Calculated properties

rev-vdW-DF2 run on clean (0001) face of α-phase Al2O3, band of the antisymmetric deformation of CH3 bonded to Si (mixed with the umbrella of CH3 bonded to N; antisymmetric deformation of CH3 bonded to N; 5 modes per cell) at the reacting site after the step SiMe2(NMe2)2 → SiMe2(NMe2)* + NMe2*, simulation cell of 1.4 nm² (remark: not checked against measurements; other bonds also changed, which the equation doesn't show; the product may have lower forms) finished: infrared intensity (per cell, field normal to the surface) = 2.5 km/mol
ωB97M-V/C-PCM//B3LYP-D4 run on breaking of the Si–Ge bond in the SiGe model compound Si(GeH3)(OH)2-GeH3 by HF combined with HCl under aqueous conditions, associative reaction path, 1 M etchant as a preformed complex, 3 added explicit waters (remark: this method missed its lab check; in ωB97M-V/SMD it lies below a neighboring minimum, so is no barrier from that side) finished: Gibbs energy of the second transition state relative to the separated reactants (2 H transfers, 25 °C) = 68.0 kJ/mol, Gibbs energy of the fourth transition state relative to the separated reactants (2 H transfers, 25 °C) = 64.5 kJ/mol
B2GP-PLYP-D3(BJ)//ωB97X-D3(BJ) run on the gas-phase dissociative ionization e⁻ + TaCl2(NMe2) → TaCl2 + NMe2⁺ (rearranged) + 2 e⁻ (remark: not checked against measurements; a ground state's spin is unsure) finished: thermochemical threshold energy at 0 K = 9.91 eV
hybrid DFT (HSE06) run on beta-Ga2O3 (C2/m), magnesium at the gallium position adjacent to magnesium at the gallium position, charge 0, spin 1, on the Ga site with 4 O at a mean 1.84 Å and the Ga site with 6 O at a mean 2.00 Å, about C1 symmetry, nucleus: Mg with 6 O at 2.01 to 2.13 Å, part of the defect, 2.08 Å from the atom with the most spin (remark: the isotropic part lacks core polarization) finished: isotropic ²⁵Mg hyperfine coupling a = 1.10 MHz, axial ²⁵Mg hyperfine coupling b (A∥ = a + 2b) = -0.13 MHz
RPBE on rescaled r²SCAN geometries run on TaN (P-6m2), freestanding 1.3 nm thick membrane with (0001) surface orientation, made, 9 atomic planes, Ta termination on each side, ordered N adsorption on the top surface at 6.7 atoms nm⁻², [11-20] transport at 300 K (remark: not checked against measurements; a slightly lower magnetic state may exist; for the clean film: functionals differ widely on its moments) finished: ratio to the clean film's ballistic conductance (along the same crystal direction) = 0.871
ωB97M-V//ωB97X-D3(BJ) run on gas-phase dissociation Ge(NH2)(dmamp)⁺ → Ge(NH2)⁺ + dmamp, dmamp: 1-dimethylamino-2-methyl-2-propoxo (remark: not checked against measurements) finished: dissociation energy at 0 K = 3.79 eV
DFT (r2SCAN) run on amorphous Ga-Zn mixed oxide with a molar Ga-to-Zn ratio of 1:5, Zn atom (bonded to 4 O; 3.61 Å from the defect) at an O vacancy with one H 2.5 Å away (charge -1; as H on metal; the missing O was bonded to 1 Ga and 3 Zn; the metals nearest to the vacant site are Ga at 1.6 Å, Zn at 1.6 Å, Zn at 1.7 Å, Zn at 2.5 Å and Ga at 3.2 Å) (remark: not checked against measurements; a learned potential made the glass; metals trap two of the electrons, and in HSE06 such forms are almost never as stable as charge +1; without the cell's charged background, about 0.2 eV higher per unit of positive charge; with the core hole its sign may differ) finished: initial-state Zn 1s binding-energy shift (relative to its element's mean in the defect-free film) = -0.21 eV, initial-state Zn 1s binding-energy shift (relative to the same atom without the defect) = 0.15 eV
hybrid DFT (HSE06) run on Ga on Si's site near the interface of SiO2 on the polar faces of Al0.25Ga0.75N, 1.8 Å into the amorphous SiO2 from interface 1, the metal face, (0001), of Al0.25Ga0.75N against SiO2, at a site bonded to 4 O (remark: one site in one model; this method missed its lab check) finished: transition level above valence band of Al0.25Ga0.75N (0/-1) = 0.99 eV, transition level below conduction band of Al0.25Ga0.75N (0/-1) = 2.73 eV, transition level above valence band of amorphous SiO2 (0/-1) = 1.99 eV, transition level below conduction band of amorphous SiO2 (0/-1) = 5.48 eV
RPBE//rev-vdW-DF2 run on elementary step AlH(CH3)2Cl* + NiCl* → Al(CH3)2Cl* + NiHCl* on Al-terminated NiAl(100) (remark: this method puts whole depositions too far uphill; a bond is so stretched that an adsorbate may be little more than its pieces) finished: reaction energy (each species adsorbed separately) = -0.30 eV
r²SCAN on HSE06 geometries run on AlN, antimony at the nitrogen position, S = 1/2 center, net charge +1, symmetry ~C3v finished: net spin on all the Al atoms = 0.18 electrons, net spin on all the N atoms = 0.39 electrons, net spin on all the Sb atoms = 0.43 electrons
HISS run on Hf on Si's site near the interface of pseudomorphic Si0.75Ge0.25 on Si(001), 2.1 Å into the Si0.75Ge0.25 from interface 1, at a site bonded to 4 Si, Fermi level at the VBM of Si0.75Ge0.25, against hcp Hf and Si (remark: one site in one model; a hybrid's energy for a metal is a doubtful reference; not checked against measurements) finished: formation energy (charge 0) = 2.51 eV
LC-ωPBE-D3(BJ)/SMD//B3LYP-D4 run on aqueous-phase acidic Si–Cl hydrolysis with H3O⁺ in a Si(SiH3)3–Cl cluster representing silicon after halogen etching, 4 extra explicit H2O, [etchant] = 1 M, associative pathway (remark: this method missed its lab check; probably too high, as the hydronium must stay beside the bond) finished: Gibbs energy barrier at 25 °C (largest rise from the reactants or any minimum reached first) = 50.9 kJ/mol, log10 of the Eyring rate per bond in s⁻¹ (25 °C, 1 mol/L of etchant) = 3.9
r²SCAN ΔSCF on HSE06 geometries run on m-HfO2(001)/a-SiO2 heterostructure, O atom (bonded to 4 Hf at 2.16 to 2.30 Å; 3.1 Å from the defect's centre; 5.2 Å into the monoclinic HfO2 from the interface) at interstitial H (charge +1; 5.6 Å into the monoclinic HfO2 from the interface) in a stack (remark: atoms' shifts narrowly missed their lab check; one small model of the interface) finished: core-level O 1s binding-energy shift (relative to the mean line inside the monoclinic HfO2 without the defect) = 0.63 eV
rev-vdW-DF2 run on dissociation step *HCOOH → *HCO + *OH on F/Mo(321) with 10.8 F atoms per nm² already on the surface, A = 1.11 nm² finished: C-O distance in the transition state (breaking bond) = 1.85 Å, magnitude of the transition state's imaginary frequency (rigid slab) = 312 cm-1, net Bader charge on the adsorbate in the transition state = -1.05 e, zero-point correction to the forward barrier = -0.09 eV
HSE06 (partly with r²SCAN force constants) + T-matrix and Boltzmann transport run on ZnInGaO4 (R3m), vacancy on O's site, ordered model, (1 Ga + 3 Zn)-coordinated O site, neutral, averaged over directions (remark: the same calculation in r2SCAN missed its lab check; the real, disordered material conducts heat much less well; a lower structure may have been missed; this charge state may not be the stable one) finished: threshold defect concentration (lowering the lattice thermal conductivity at 300 K by 10%) = 3.7e+19 cm⁻³, threshold defect concentration (lowering the lattice thermal conductivity at 300 K by 50%) = 8.8e+20 cm⁻³
r²SCAN+rVV10 run on strontium-doped Hf0.5Zr0.5O2 in the polar Pca2_1 phase, Sr on 6.25% of cation sites with compensating V_O on 3.12% of O sites, (001) film with ε_xx = ε_yy = 0% in the film plane, one Hf15Zr15Sr2O62 SQS supercell, homogeneous reversal, former spacer layers carrying the polarization afterwards and former polar layers acting as spacers finished: volume per cation site (at the transition state) = 34.10 Å³, computed band gap (at the transition state) = 4.25 eV
PBEsol on r²SCAN geometries run on ScAl (Pm-3m), manganese diffusion by exchange with a vacancy, Sc-substitutional, in a pair with V_Sc, rich limits at Δμ_i = 0 or zero vacancy formation energy, whichever is reached first, without other compounds (remark: the same calculation in r2SCAN missed its lab check; the whole cell distorts, so it may depend on the cell's size; an upper bound; diffusion in real samples may be far faster) finished: activation energy of diffusion with equilibrium vacancies (Sc-rich) = 2.86 eV, activation energy of diffusion with equilibrium vacancies (Al-rich) = 1.92 eV
r²SCAN+rVV10 run on orthorhombic antipolar ZrO2 (space group No. 61, Pbca) containing barium on 6.25% and molybdenum on 6.25% of its cation sites, stress-free, Zr28Ba2Mo2O64 SQS supercell, one configuration (remark: not checked against measurements; the monoclinic phase is strongly distorted) finished: energy relative to the monoclinic phase = 7.1 meV per formula unit
HSE06 on r²SCAN geometries run on GaAlAs2 (P-4m2) doped with magnesium to 6.8×10²⁰ cm⁻³ (6.25% of the aluminum sites), ordered alloy, periodic dopants in charge state q = 0, undoped lattice parameters from r2SCAN, w/o SOC (remark: not checked against measurements) finished: Fermi level below the valence band edge = 0.188 eV, Fermi level below the conduction band edge = 1.957 eV
DFT (r2SCAN) run on non-crystalline In–Ga–Zn oxide with [In]:[Ga]:[Zn] = 1:4:1, Ga atom (bonded to 4 O; 3.47 Å from the defect) at interstitial H (charge -1; as a hydroxyl; nearest metals Ga at 2.4 Å, Zn at 2.4 Å, Ga at 2.5 Å, Ga at 2.5 Å and In at 2.8 Å) (remark: not checked against measurements; a learned potential made the glass; metals trap two of the electrons, and in HSE06 such forms are almost never as stable as charge +1; without the cell's charged background, about 0.2 eV higher per unit of positive charge; with the core hole its sign may differ) finished: initial-state Ga 1s binding-energy shift (relative to its element's mean in the defect-free film) = -0.03 eV, initial-state Ga 1s binding-energy shift (relative to the same atom without the defect) = -0.09 eV
r²SCAN+rVV10 run on non-polar orthorhombic (Pbcn) HfO2 with Sc on 3.12% of the cation sites and H on 1.56% of the anion sites, stress-free, one quasi-random Hf31ScO63H cell (remark: not checked against measurements) finished: energy relative to the polar Pca21 phase = 73.2 meV per formula unit
HSE06 on r²SCAN geometries run on amorphous In-Zn mixed oxide with a molar In-to-Zn ratio of 1:2, O atom (bonded to 2 In and 2 Zn at 2.03 to 2.19 Å), pristine, quenched model 4 (remark: such values missed their lab check; a learned potential made the glass) finished: quadrupole coupling C_Q of ¹⁷O = -2.69 MHz
DFT (r2SCAN) run on HfZrO4 (Pc), titanium at the hafnium position, μ_tot(q = +1) = 1 μB, μ_tot(q = 0) = 0 μB (remark: the same atoms are lower as another defect; one charge would lose its carrier to a band; the host also self-traps holes; from an extrapolated curve; such barriers missed their lab check, and real ones can be far lower) finished: classical capture barrier from the configuration-coordinate curves (hole capture at charge 0) = 0.26 eV, Marcus capture barrier (hole capture at charge 0) = 0.28 eV
transition-state theory with Eckart tunneling on PBE0-D3(BJ)//ωB97X-D3(BJ) run on the gas-phase abstraction Pt(MeCp)(CH3)3 + O → Pt(cyclo[C(CH2)CHCHCHCH])(CH3)3 + OH (remark: not checked against measurements) finished: log10 of the rate constant in cm³ molecule⁻¹ s⁻¹ (100 °C, high-pressure limit) = -11.1, log10 of the rate constant in cm³ molecule⁻¹ s⁻¹ (200 °C, high-pressure limit) = -11.4, log10 of the rate constant in cm³ molecule⁻¹ s⁻¹ (300 °C, high-pressure limit) = -11.5, log10 of the rate constant in cm³ molecule⁻¹ s⁻¹ (400 °C, high-pressure limit) = -11.6
transition-state theory on rev-vdW-DF2//r²SCAN+rVV10 run on adsorbate-free Al(111), reaction AlCl3 → AlCl2* + Cl* (dissociative adsorption), surface supercell of 1.10 nm² (remark: r2SCAN+rVV10 missed its lab check on barriers) finished: log10 of the rate constant of crossing the barrier in s⁻¹ (from the adsorbed state, 100 °C) = 8.2, log10 of the rate constant of crossing the barrier in s⁻¹ (from the adsorbed state, 200 °C) = 9.3, log10 of the rate constant of crossing the barrier in s⁻¹ (from the adsorbed state, 300 °C) = 10.0, log10 of the rate constant of crossing the barrier in s⁻¹ (from the adsorbed state, 400 °C) = 10.5
DD-PBE0 on HSE06 geometries run on GaN, manganese at the gallium position adjacent to fluorine in an interstitial position, charge -1, spin 2, about Cs symmetry, nucleus: N with 1 Mn at 1.95 Å and 3 Ga at 1.95 to 1.96 Å, 1.95 Å from the atom with the most spin finished: isotropic ¹⁴N hyperfine coupling a = -3.05 MHz, axial ¹⁴N hyperfine coupling b (A∥ = a + 2b) = -0.69 MHz, quadrupole coupling eQVzz/h of ¹⁴N = -0.35 MHz, net spin on the atom (in its Voronoi cell) = -0.004 electrons
binary-encounter-Bethe (BEB) theory on G0W0 levels//ωB97X-D3(BJ) run on gaseous TiCl2(OH)2, name: dichlorodihydroxotitanium (remark: not checked against measurements) finished: total electron-impact ionization cross section at 100 eV = 14.0 Å², total electron-impact ionization cross section at 200 eV = 11.4 Å², total electron-impact ionization cross section at 500 eV = 6.79 Å², total electron-impact ionization cross section at 1000 eV = 4.15 Å²
rev-vdW-DF2 run on β-Si3N4(0001) with surface densities of 6.0 nm⁻² for NH2 and 6.0 nm⁻² for NH, band of the symmetric Si-N stretch of NH bonded to two Si (mixed with the skeletal bend at Si bonded to C, N and two O; antisymmetric Si-O stretch of O bonded to C and Si; the higher in wavenumber of 2 such; one mode per cell) at the reacting site after the step N-H* + Si(nPr)(OMe)3 → N-Si(nPr)(OMe)2* + MeOH, simulation cell of 1.5 nm² (remark: such values missed their lab check in r2SCAN+rVV10; the product may have lower forms) finished: harmonic wavenumber = 789 cm-1
PBEsol ΔSCF on HSE06 geometries run on film of SiO2 on (001) Si0.5Ge0.5 fully strained to Si, Si atom (bonded to 2 Si at 2.33 to 2.34 Å and 1 Ge at 2.38 Å; 0.0 Å from the defect's centre; 0.7 Å into the Si0.5Ge0.5 from the interface) at a Si dangling bond (backed by two Si and one Ge, a model of the Pb1 centre) (charge -1; 0.7 Å into the Si0.5Ge0.5 from the interface) in a stack (remark: atoms' shifts narrowly missed their lab check; one small model of the interface; the alloy is an ordered stand-in; the frozen core made Si's shifts 12% too large in test molecules) finished: core-level Si 2p binding-energy shift (relative to the same atom without the defect) = -1.29 eV, initial-state part of the Si 2p shift (relative to the same atom without the defect) = -1.05 eV, final-state (screening) part of the Si 2p shift (relative to the same atom without the defect) = -0.24 eV
r²SCAN+rVV10 run on Ge(100)-(2×1) with one Cl on each dimer atom and adsorbed N2H4, intact molecule, surface coverage 0.78 nm^-2 (remark: not checked against measurements) finished: adsorption energy (negative if bound) = -0.68 eV
DFT (r2SCAN) run on amorphous In-Ga oxide (In:Ga = 1:2), Ga atom (with a share of the trapped electrons; neighbours O at 1.86, 1.93 and 2.01 Å; nearest metal Ga at 2.59 Å; 2.78 Å from the defect) at interstitial H (charge -1; as a hydroxyl; nearest metals Ga at 2.5 Å, In at 2.7 Å, Ga at 2.8 Å, Ga at 3.0 Å and In at 3.1 Å) (remark: a learned potential made the glass; metals trap two of the electrons, and in HSE06 such forms are almost never as stable as charge +1) finished: gain of s electrons in the atom's sphere (relative to the same atom without the defect) = 0.15
LAK with a full core hole on r²SCAN geometries run on amorphous In-Ga oxide (In:Ga = 2:1), O atom (neighbours In at 2.06 Å (which has 5 O), In at 2.15 Å (6 O), In at 2.20 Å (6 O), In at 2.36 Å (6 O)), defect-free, quenched sample 3, 1 eV broadening, energy scale calibrated to ZnO's measured peak (remark: not checked against measurements; a learned potential made the glass) finished: peak cross-section of the O K-edge absorption (1st of 3 peaks) = 0.96 Mb, peak cross-section of the O K-edge absorption (2nd of 3 peaks) = 0.68 Mb, peak cross-section of the O K-edge absorption (3rd of 3 peaks) = 0.82 Mb